formula, system, functional, remark, result
"CH3CH(CH3)NCCH3 on θ-CuAl2(101), Al/Cu termination", -, RPBE//rev-vdW-DF2, the same calculation in rev-vdW-DF2 missed its lab check, "formation energy referenced to gas-phase CH4, NH3 and H2 5.39 eV"
CHCHCCHCH* on Rh(100), -, RPBE//rev-vdW-DF2, the same calculation in rev-vdW-DF2 missed its lab check, formation energy referenced to gas-phase CH4 and H2 5.75 eV
"CH3O* on CH2CHCH2-precovered Mo(321), 2.7 CH2CHCH2 nm⁻²", surface cell area 1.11 nm², optB88-vdW//rev-vdW-DF2, "the same calculation in rev-vdW-DF2 missed its lab check on clean surfaces; the layer rearranges into a higher form than its reference, and a lower one may exist", "formation energy referenced to gas-phase CH4, H2O and H2 -0.64 eV; shift in adsorption energy vs. the clean surface (positive if weaker) 0.28 eV"
atomic hydrogen adsorbed on the Ir(211) surface at a cyclopentadienyl precoverage of 2.2 nm⁻², surface cell area 1.82 nm², optB88-vdW//rev-vdW-DF2, the same calculation in rev-vdW-DF2 missed its lab check on clean surfaces, formation energy relative to H2(g) -0.58 eV
oxygen vacancy close to the interface between SiO2 and the polar faces of 4H-SiC (model 3), "0.6 Å into the amorphous SiO2 from interface 2, the C face, (000-1), of 4H-SiC against SiO2, at a site bonded to 1 C + 1 Si, Fermi level at the VBM of 4H-SiC, against O2 molecules", HISS, one site in one model; not converged with the cell's size; not checked against measurements, formation energy of the +2 charge state 4.05 eV; formation energy of the 0 charge state 2.30 eV
interstitial F in amorphous In-Ga-O with an In/Ga atomic ratio of 1/1, "site where it relaxes to a fluoride ion in the -1 charge state, F coordinated to two Ga (2.00, 2.13 Å) and one In (2.31 Å), Fermi level at the CBM, referenced to ½F2", HISS, a learned potential made the glass; not checked against measurements; one site in one model; includes a lasting rearrangement of the glass, energy required to form the defect in charge state -1 -3.82 eV
germanium vacancy close to the interface between SiO2 and Si0.75Ge0.25(110) strained to the Si lattice constant, "2.8 Å into the Si0.75Ge0.25 from interface 1, at a site bonded to 4 Si, Fermi level at the VBM of Si0.75Ge0.25, against Ge", HISS, one site in one model; the defect moves or rebonds away from this site; its rebonding leaves an atom further out short of a bond; not converged with the cell's size; not checked against measurements, formation energy of the -3 charge state 7.37 eV
substitutional chlorine impurity (Cl_O) in an amorphous oxide of Ga and Zn in the atomic ratio 5:1, "for EF at the conduction band minimum and ½Cl2 and ½O2 reservoirs, at the oxygen site formerly bound to gallium at 1.86, 1.86 and 1.95 Å", HSE06, "a learned potential made the glass; not checked against measurements; one site in one model; the ion has left its site, so it's more like an interstitial near a neutral vacancy", energy required to form the defect in charge state -1 2.00 eV
interstitial H in amorphous Ga-Sn-O with an Ga/Sn atomic ratio of 1/1, "averaged over sites, Fermi level at EC, chemical potential from ½H2", HISS, a learned potential made the glass; not checked against measurements, energy required to form the defect in charge state +1 -0.59 eV; E_form at charge -1 (only hydride sites included at charge -1) 0.73 eV
SiH2I adsorbate on a C54-type TiSi2(111) slab with Si termination and 4.4 preadsorbed CH3CH(CH3)O per nm², surface cell area 1.36 nm², rev-vdW-DF2, "this method missed its lab check on clean surfaces; the surface itself rearranges; the layer rearranges into a higher form than its reference, and a lower one may exist; the layer has a lower arrangement that the search missed; the search may have missed a lower arrangement of the layer", "formation energy referenced to gas-phase SiH4, HI and H2 -0.59 eV; shift in adsorption energy vs. the clean surface (positive if weaker) 0.90 eV"
O-vacancy defect near the interface of an amorphous Al2O3 film on amorphous SiO2, "a-SiO2 side, 0.5 Å from interface 1, local coordination 1 Al + 1 Si, Fermi level at the valence band maximum of a-Al2O3, O2 molecule reference", HSE06, one site in one model; a lower state of another sort isn't counted; not checked against measurements, formation energy of the +2 charge state 1.03 eV
interstitial H near the interface of SiO2 on the polar faces of GaN, "1.8 Å into amorphous SiO2 from interface 1 (Ga face, (0001), of GaN against SiO2), bonded to 1 O at charge +1 and to 1 Si at charge -1, EF at the GaN VBM, vs. H2 molecules", HSE06, one site in one model; its depth differs with its charge; not checked against measurements, formation energy of the +1 charge state -1.85 eV
"SiHI2(ads) on (Co,Si)-terminated CoSi(100) with I preadsorbed at 5.1 nm⁻²", surface cell area 1.17 nm², RPBE//rev-vdW-DF2, "the same calculation in rev-vdW-DF2 missed its lab check on clean surfaces; the layer rearranges into a higher form than its reference, and a lower one may exist; the search may have missed a lower arrangement of the layer", "formation energy referenced to gas-phase HI, SiH4 and H2 0.34 eV; shift in adsorption energy vs. the clean surface (positive if weaker) 2.82 eV"
CFO* on Pt(111), -, optB88-vdW//rev-vdW-DF2, the same calculation in rev-vdW-DF2 missed its lab check, "reaction energy of formation from gaseous H2O, CH4, HF and H2 1.67 eV"
interstitial O in amorphous In-Zn-O with an In/Zn atomic ratio of 2/1, "averaged over sites, Fermi level at EC, chemical potential from ½O2", HSE06, "a learned potential made the glass; not checked against measurements, and a related check on crystals missed", energy required to form the defect in charge state -2 -0.45 eV
Al(N(CH3)2)(C2H5) adsorbed on Al-terminated D0₂₃-ZrAl3(110), -, r2SCAN+rVV10//rev-vdW-DF2, the same calculation in rev-vdW-DF2 missed its lab check, formation energy w.r.t. Al(s) + CH4(g) + NH3(g) + H2(g) 1.52 eV
adsorbed SiH2I on the Si-terminated tetragonal-phase WSi2(112) slab with a preadsorbed CH3 coverage of 4.8 nm⁻², surface cell area 1.24 nm², optB88-vdW//rev-vdW-DF2, the same calculation in rev-vdW-DF2 missed its lab check on clean surfaces; the surface itself rearranges, "formation energy referenced to gas-phase SiH4, HI and H2 -1.20 eV"
AlH(CH3) adsorbed on the CH3-precovered Al-terminated RuAl(100) surface (6.5 CH3/nm²), surface cell area 1.07 nm², RPBE//rev-vdW-DF2, the same calculation in rev-vdW-DF2 missed its lab check on clean surfaces, ΔEf vs. Al(s) and CH4(g) 1.34 eV; shift in adsorption energy vs. the clean surface (positive if weaker) 0.80 eV
SiOCH(CH3)2 adsorbed on Ti5Si3(0001) exposing both Si and Ti atoms, -, RPBE//rev-vdW-DF2, the same calculation in rev-vdW-DF2 missed its lab check; the program warned about an electronic state, "reaction energy of formation from gaseous CH4, H2O, SiH4 and H2 1.75 eV"
CH2CH2OH adsorbed on Ru(0001) precovered with 2.9 tmm per nm², "1.02 nm² cell, tmm: trimethylenemethane", optB88-vdW//rev-vdW-DF2, the same calculation in rev-vdW-DF2 missed its lab check on clean surfaces, "formation energy referenced to gas-phase CH4, H2O and H2 2.27 eV; shift in adsorption energy vs. the clean surface (positive if weaker) 1.05 eV"
interstitial-type N defect near the boundary of a SiO2 layer on Si3N4, "1.7 Å into the amorphous SiO2 from interface 1, bonded to 3 Si at charge +1, bonded to 2 Si at charge -3, Fermi level at the VBM of amorphous Si3N4, against N2 molecules", HISS, one site in one model; includes a wider rearrangement of the stack; the defect moves or rebonds away from this site; not converged with the cell's size; its depth differs with its charge; not checked against measurements, formation energy of the -2 charge state 7.84 eV; formation energy of the -3 charge state 10.19 eV
interstitial O in amorphous In-Ga-O with an In/Ga atomic ratio of 1/5, "site where the defect resides as a peroxide in charge state 0, first O coordinated by Ga (2.00, 2.02 Å), second O by Ga (1.86 Å) and In (2.52 Å), Fermi level at the conduction band minimum, relative to ½O2", HISS, "a learned potential made the glass; not checked against measurements, and a related check on crystals missed; one site in one model; includes a lasting rearrangement of the glass", energy required to form the defect in charge state -2 -2.49 eV
"O_i near the SiO2/Si0.5Ge0.5(001) interface, Si0.5Ge0.5 strained to Si", "2.4 Å into the amorphous SiO2 from interface 1, bonded to 2 Si at charge 0, bonded to 2 Si at charge -2, Fermi level at the VBM of Si0.5Ge0.5, against O2 molecules", r2SCAN, one site in one model; the defect moves or rebonds away from this site; not checked against measurements, formation energy of the 0 charge state 1.22 eV
adsorbed SiClI2 on Ni–Si-terminated NiSi(010) (lattice constants ordered b < a < c), -, optB88-vdW//rev-vdW-DF2, the same calculation in rev-vdW-DF2 missed its lab check, "reaction energy of formation from gaseous HCl, SiH4, HI and H2 -3.81 eV"